Crystal; Symmetry; Case; Functional; Result; experiment
Cu2Zr6O13; P-1; no spin; DFT (r2SCAN); "volumetric mass density 5.56 g/cm3; E_coh per atom 6.94 eV/atom"; -
Cr1 P4 Sn3; No. 4; -; r2SCAN+rVV10; "volumetric mass density 4.78 g/cm3; E_hull (compound itself excluded from the hull) 62 meV atom⁻¹; E_coh per atom 3.69 eV/atom; DOS at the Fermi level 0.25 per eV per atom"; -
NbCo3P2; Pm; -; r2SCAN+rVV10; "volumetric mass density 7.90 g/cm3; E_hull (compound itself excluded from the hull) -9 meV atom⁻¹; E_coh per atom 5.52 eV/atom; DOS at the Fermi level 0.30 per eV per atom"; -
P2 Pt1 S1 Y2; No. 6; -; r2SCAN+rVV10; "volumetric mass density 6.61 g/cm3; E_hull (compound itself excluded from the hull) 165 meV atom⁻¹; E_coh per atom 5.73 eV/atom; DOS at the Fermi level 0.24 per eV per atom"; -
MnMoO4; Cmcm; -; DFT (r2SCAN); "volumetric mass density 4.30 g/cm3; E_coh per atom 5.50 eV/atom"; MnMoO4 (α, C2/m): density 4.02 g/cm³
Cr1 O6 Pt2 Ti1; No. 65; -; r2SCAN+U; "volumetric mass density 8.64 g/cm3; E_hull (compound itself excluded from the hull) 214 meV atom⁻¹; DOS at the Fermi level 0.35 per eV per atom"; -
1T-GeS2; P-3m1; -; r2SCAN+rVV10; "volumetric mass density 3.82 g/cm3; E_coh per atom 3.69 eV/atom"; "GeS2 (orthorhombic, Fdd2): density 2.94 g/cm³ (single crystal); GeS2 (phase not stated): cohesive energy 3.63 eV per atom (heats of formation)"
La2 Mn1 O6 Sr1; No. 4; -; r2SCAN+U; volumetric mass density 5.85 g/cm3; -
Bi2 La1 O6 Sc1; No. 1; -; r2SCAN+rVV10; "volumetric mass density 7.88 g/cm3; E_hull (compound itself excluded from the hull) 34 meV atom⁻¹; E_coh per atom 5.65 eV/atom"; -
Ge1 O4 Ta1; No. 12; -; DFT (r2SCAN); "volumetric mass density 5.85 g/cm3; E_hull (compound itself excluded from the hull) 62 meV atom⁻¹; E_coh per atom 6.29 eV/atom"; -
Lu2 Mo1 O5; No. 87; -; DFT (r2SCAN); "volumetric mass density 8.65 g/cm3; E_coh per atom 6.61 eV/atom"; -
O12 Sn1 Sr4 W2; No. 148; -; DFT (r2SCAN); "volumetric mass density 6.90 g/cm3; E_coh per atom 5.98 eV/atom"; -
Nb1 Sb2 Th2 Zr1; No. 71; -; DFT (r2SCAN); "volumetric mass density 9.40 g/cm3; E_hull (compound itself excluded from the hull) 63 meV atom⁻¹; E_coh per atom 5.55 eV/atom; DOS at the Fermi level 0.58 per eV per atom"; -
Heusler Fe2TiSi; -; -; DFT (r2SCAN); "volumetric mass density 6.94 g/cm3; E_hull (compound itself excluded from the hull) -36 meV atom⁻¹; E_coh per atom 5.19 eV/atom"; -
CuNiO2; Cmme; -; r2SCAN+U; "volumetric mass density 6.81 g/cm3; E_hull (compound itself excluded from the hull) 61 meV atom⁻¹"; -
K8Pb2O7(O2); P1; -; DFT (r2SCAN); "volumetric mass density 3.66 g/cm3; E_hull (compound itself excluded from the hull) 50 meV atom⁻¹; E_coh per atom 3.31 eV/atom"; -
B15 N10 Pt16; No. 81; NM calculation; DFT (r2SCAN); "volumetric mass density 13.59 g/cm3; E_coh per atom 6.08 eV/atom; DOS at the Fermi level 0.423 per eV per atom"; -
Rh3F4; P1; -; DFT (r2SCAN); "volumetric mass density 7.56 g/cm3; E_hull (compound itself excluded from the hull) 67 meV atom⁻¹; E_coh per atom 4.15 eV/atom; DOS at the Fermi level 0.33 per eV per atom"; -
C1 Sn1 Sr1; No. 14; -; DFT (r2SCAN); "volumetric mass density 4.39 g/cm3; E_hull (compound itself excluded from the hull) 55 meV atom⁻¹; E_coh per atom 4.70 eV/atom; DOS at the Fermi level 0.26 per eV per atom"; -
Li7 S6 Ti2; No. 148; -; DFT (r2SCAN); "volumetric mass density 2.37 g/cm3; E_hull (compound itself excluded from the hull) 81 meV atom⁻¹; E_coh per atom 4.02 eV/atom"; -
ordered In0.4Ga0.6N; No. 4; -; DFT (r2SCAN); "volumetric mass density 6.56 g/cm3; E_hull (compound itself excluded from the hull) 16 meV atom⁻¹; E_coh per atom 4.14 eV/atom"; -
V5Mn2Zn3; Pmma; -; DFT (r2SCAN); "volumetric mass density 6.83 g/cm3; E_hull (compound itself excluded from the hull) 32 meV atom⁻¹; E_coh per atom 3.54 eV/atom; DOS at the Fermi level 0.57 per eV per atom"; -
Fe2 Ni1 O4; No. 74; -; r2SCAN+U; "volumetric mass density 5.29 g/cm3; E_hull (compound itself excluded from the hull) 34 meV atom⁻¹"; Fe2 Ni1 O4 (inverse spinel, Fd-3m): density 5.33 g/cm³ (powder)
Cd1 I2 O1; No. 14; -; r2SCAN+rVV10; "volumetric mass density 5.61 g/cm3; E_hull (compound itself excluded from the hull) 19 meV atom⁻¹; E_coh per atom 2.44 eV/atom"; -